Simulation summary

With TASK, we obtain for monoclinic Cu₂CaSiSeS₃ in Cm, no. 8 a theoretical excess of the least direct gap over the band gap in TASK of 0.22 eV.

With G0W0@r²SCAN, with spin-orbit coupling where it matters, averaged at 300 K, over all directions, we obtain for monoclinic silver fluorosilicate (Ag₂SiF₆) in C2/m, no. 12 a mean electron mass by G0W0 of 0.547 mₑ.